Within PET-MAD-S 1.6 (machine-learned potential), a (010) slab of orthorhombic As4 Ga4 In1 P1 [Imm2] (thickness t = 4.0 Å) is found to have a surface energy per unit area of 0.5 J m⁻².